Zr(NMe2)4 adsorbed on α-cristobalite SiO2(101) with 4.9 F per nm², non-dissociative adsorption, θ = 0.61 nm⁻² / r2SCAN+rVV10 (remark: at best metastable, as a reacted form is lower in r2SCAN+rVV10) / shortest Zr_ads–F_surf bond distance 2.28 Å / shortest N_ads–Si_surf bond distance 1.85 Å / largest change in zirconium-nitrogen bond length on adsorption 0.273 Å / largest change in carbon-nitrogen bond length on adsorption 0.037 Å / largest change in carbon-hydrogen bond length on adsorption -0.013 Å
SiH$_{4}$* → SiH$_{3}$* + H* on tetragonal MoSi$_{2}$(112), Si-terminated, 2.4 (CH$_{3}$)$_{3}$CN nm⁻² precoverage, surface cell area 1.65 nm² / rev-vdW-DF2 / r(Si···H) of the scissile bond in the transition structure 1.68 Å / TS imaginary mode frequency with a frozen slab (absolute value) 517 cm^-1 / total net Bader charge of the adsorbed species in the TS geometry -0.28 e / ΔZPE‡ (forward) -0.07 eV
amorphous Al2O3 with 7.2 OH per nm², surface Al atom (bonded to 5 O, and to S of the adsorbate; 2.0 Å below the adsorbate-free surface's top heavy atom) beside intact adsorbed HexSH, coverage 0.45 per nm² / r2SCAN ΔSCF on r2SCAN+rVV10 geometries (remark: its lab check passed, but had no case like this; one small patch, and a learned potential made the glass; the surface is metastable, as it has a lower form; its calibration, in a metal, may not carry over) / Al 2p3/2 binding energy (referenced to the vacuum level of the adsorbate-free surface, calibrated to one measured line) 79.75 eV
gaseous AsCl2(NEtMe), name: dichloro(ethylmethylamino)arsine / G0W0@ωB97X-D3(BJ)//ωB97X-D3(BJ) / binding energy of occupied level 13 counted down from the HOMO, degenerate levels counted once 15.5 eV / binding energy of occupied level 14 counted down from the HOMO, degenerate levels counted once 16.3 eV / binding energy of occupied level 15 counted down from the HOMO, degenerate levels counted once 16.5 eV / binding energy of occupied level 16 counted down from the HOMO, degenerate levels counted once 18.9 eV
o-HfO$_{2}$ (space group Pca2$_{1}$), Si-H pair (Si$_\text{Hf}$–H$_\text{i}$), charge 0, spin 1/2, about C1 symmetry, nucleus: Si with 3 O at 1.64 to 1.66 Å and 1 H at 1.88 Å, part of the defect and with the most spin / HSE (remark: this charge is never the stable one; the electron may be partly the host's own; the isotropic part lacks core polarization) / Fermi-contact hyperfine coupling a for silicon-29 -1119 MHz / ²⁹Si dipolar hyperfine coupling T (A∥ = a$_{iso}$ + 2T) -56.7 MHz
GaAs (F-43m) with Ca on 1.56% of the Ga sites (3.4×10²⁰ cm⁻³), periodic array of neutral dopants, at the undoped r2SCAN lattice, no spin-orbit coupling / LAK on r2SCAN geometries (remark: not checked against measurements) / height of the L valley above the bottom of the conduction band in the pure host 0.271 eV / L-valley energy relative to the conduction band edge (doped minus undoped) 0.006 eV
Si, Ca in an interstitial position, net charge 0, S = 1 spin state, roughly trigonal (C_3v) / PBEsol on HSE06 geometries (remark: probably depends on the cell's size) / sum of Ca atomic spin populations 0.10 electrons / sum of Si atomic spin populations 1.90 electrons
the reaction Zr(CH3O)(MeCp)2(CH3)* → Zr(MeCp)2(CH3)* + CH3O* on Al-terminated D023-ZrAl3(110) / harmonic transition-state theory on optB88-vdW//rev-vdW-DF2 (remark: the same calculation in rev-vdW-DF2 missed its lab check on barriers; the barrier may be too low, as DFT didn't follow the whole path) / log10(k$_{1}$/s⁻¹), forward step, T = 200 °C 2.5 / log10(k$_{1}$/s⁻¹), forward step, T = 300 °C 4.3 / log10(k$_{1}$/s⁻¹), forward step, T = 400 °C 5.5 / lg(k$_{rev}$/s⁻¹) at 300 °C, site-normalised, unit coverages -0.5 / common logarithm of the reaction probability per molecule striking the surface from the gas at 300 °C -3.5
the reaction AlH(CH3)2* → AlH(CH3)* + CH3* on Al-terminated Al3Ta(110) precovered with 17.2 Al per nm², 1.4 nm² cell / harmonic transition-state theory on optB88-vdW//rev-vdW-DF2 (remark: the same calculation in rev-vdW-DF2 missed its lab check on clean surfaces' barriers; the surface itself rearranges; the barrier may be too high, as the path starts above the reactants' lowest state) / lg(k$_{rev}$/s⁻¹) at 300 °C, site-normalised, unit coverages 9.8
the reaction Co(CO)4* → Co(CO)3* + CO* on Si-terminated CoSi2(111) precovered with 2.7 N(CH3)2 per nm², 1.12 nm² cell / harmonic transition-state theory on RPBE//rev-vdW-DF2 (remark: may be too fast, as any rise to the separated fragments isn't counted) / log10(k$_{1}$/s⁻¹), forward step, T = 200 °C 8.2 / log10(k$_{1}$/s⁻¹), forward step, T = 300 °C 9.0 / log10(k$_{1}$/s⁻¹), forward step, T = 400 °C 9.5 / log10 of the probability of reaction per impinging gas molecule at 300 °C, provided the layer does not block it -11.1
C54-TiSi$_{2}$(001), restructured from the clean surface, after adsorbing 7.7 O per nm², removal of one surface atom as SiO(g), 1.57 nm² surface cell / r2SCAN+rVV10 (remark: not checked against measurements; a rebuilt layer, which a real surface needn't reach; an upper bound; r2SCAN+rVV10's magnetism here may be an artefact) / ΔE$_{removal}$ at the most favorable site found, with any ligands drawn from the surface 3.98 eV
isolated Rh atom on a single MoSe$_{2}$ layer / rev-vdW-DF2 (remark: the same calculation in r2SCAN+rVV10 missed its lab check on metal adatoms) / energy of adsorption from the free atom (negative for stable adsorption) -3.002 eV
Re (space group P63/mmc), free-standing 0.48 nm thick (10-10) film, 4 atomic layers, both faces Re-terminated and cut 0.80 Å above the next layer / PBEsol on rescaled r2SCAN geometries (remark: not checked against measurements) / formation energy per atom relative to the parent bulk crystal at 0 K 1.239 eV/atom / effective surface energy γ$_{eff}$ at 0 K (excess energy per nominal area) 3.25 J/m²
Si2Cl6 adsorbed on Si-terminated Mo3Si(110) precovered with 3.0 PF3 per nm², 1.35 nm² cell / r2SCAN+rVV10//rev-vdW-DF2 (remark: the same calculation in rev-vdW-DF2 missed its lab check on clean surfaces) / adsorption energy (negative values indicate binding) -0.67 eV
amorphous In-Ga oxide (In:Ga = 1:5), Ga atom (neighbours O at 1.90, 1.90, 1.91, 1.99 and 2.09 Å; nearest metal Ga at 2.92 Å; 4.23 Å from the defect) at an O vacancy holding one H (charge 0; as H on metal; the missing O was bonded to 4 Ga; nearest metals Ga at 1.9 Å, Ga at 2.1 Å, Ga at 2.5 Å, Ga at 2.5 Å and Ga at 2.6 Å) / r²SCAN (remark: a learned potential made the glass; it may ionize in a larger cell; this form is never the stable one in HSE06) / s-projected atomic spin population (PAW sphere) 0.011 electrons / p-projected spin density integrated over the atomic PAW sphere 0.006 electrons / local d spin magnetization in the PAW sphere 0.001 electrons
GaN, As-Fe pair (As$_\text{N}$–Fe$_\text{Ga}$), charge +1, spin 2, about C3v symmetry, nucleus: Ga with 4 N at 1.94 to 1.95 Å, 3.25 Å from the atom with the most spin, mean of 6 alike / PBEsol on HSE06 geometries (remark: may be spin-contaminated; the isotropic part lacks core polarization) / A$_{iso}$(⁶⁹Ga) 15.6 MHz / Ga-69 dipolar hyperfine constant A$_{dip}$ (A∥ = A$_{iso}$ + 2A_dip) 1.69 MHz
AlH$_{2}$Cl(ads) → AlH$_{2}$(ads) + Cl(ads) on RuAl(110) with mixed Al/Ru termination / optB88-vdW//rev-vdW-DF2 (remark: the same calculation in rev-vdW-DF2 missed its lab check) / forward barrier E$_{a}$,fwd, referenced to the adsorbed reactant 0.99 eV / TS energy vs. gas-phase reactant -2.67 eV
gaseous BH(OMe), name: hydrido(methoxo)boron / binary-encounter-Bethe (BEB) theory on G0W0 levels//ωB97X-D3(BJ) (remark: not checked against measurements) / electron-impact TICS at 70 eV 6.96 Å² / electron-impact TICS at 100 eV 6.84 Å² / electron-impact TICS at 200 eV 5.51 Å² / electron-impact TICS at 500 eV 3.28 Å² / electron-impact TICS at 1000 eV 2.00 Å²
zinc-blende InP (space group F-43m), Cd on In's site next to O on P's site, charge 0, atom: O with 3 In at 2.24 Å and 1 Cd at 2.69 Å, part of the defect / PBEsol ΔSCF on r2SCAN geometries (remark: such values missed their lab check; HSE06 may give another structure; one k-point can split like atoms by about 0.3 eV) / O 1s core-level binding energy shift relative to substitutional O on the P site in charge state +1 -0.45 eV
TiSi (space group Pnma), Sc impurity, chemical potentials bounded by the elemental phases or spontaneous vacancy formation, competing compounds not considered / r²SCAN (remark: this method missed its lab check) / activation energy for Ti-vacancy-mediated diffusion at equilibrium under Ti-rich conditions, referenced to the most stable site 6.60 eV / activation energy for Ti-vacancy-mediated diffusion at equilibrium under Si-rich conditions, referenced to the most stable site 4.99 eV
amorphous InGaO_x (In/Ga = 3/1), In atom (bonded to 6 O at 2.08 to 2.32 Å), defect-free, melt-quenched sample 7 / LAK on r2SCAN geometries (remark: such values missed their lab check, which had only other elements; a learned potential made the glass) / quadrupole coupling constant C_Q of ¹¹⁵In -152 MHz
AlN (0001) face with adsorbed fluorine (F/top-layer Al atomic ratio = 0.75), Si atom (bonded to 3 C and Cl) of intact adsorbed SiMe3Cl, 1.00 nm⁻² coverage / HSE06 ΔSCF on r2SCAN+rVV10 geometries (remark: its lab check passed, but had no case like this; the slab has an unscreened polarization field; the slab's own field lowers the top's lines by roughly 0.55 eV against the substrate's; at best metastable, as a reacted form is lower; a bond of the surface opens) / Si 2p3/2 binding energy (referenced to the vacuum level of the adsorbate-free surface, calibrated to one measured line) 108.08 eV
added oxygen atom in amorphous TiB$_{2}$, one simulated sample, most stable site, local environment of Ti at 1.92, 1.96, 1.99 and 2.12 Å, neglecting zero-point motion / PBEsol on rescaled r2SCAN geometries (remark: not checked against measurements; a learned potential made the glass) / lowest site solution energy per atom referenced to gaseous O$_{2}$ in its triplet state -3.77 eV
O vacancy near the amorphous La$_{2}$O$_{3}$/amorphous SiO$_{2}$ interface, 1.2 Å into the amorphous SiO2 from interface 1, total charge +1, reaction: Si-H-Si → Si-Si + H on a nearby anion / HISS + transition-state theory with a kT/h prefactor (remark: one path at one site in one model; the products have a lower arrangement; not checked against measurements) / common logarithm of the zero-point-corrected back-reaction rate in s⁻¹ at 125 °C -11.0 / common logarithm of the zero-point-corrected back-reaction rate in s⁻¹ at 400 °C -1.0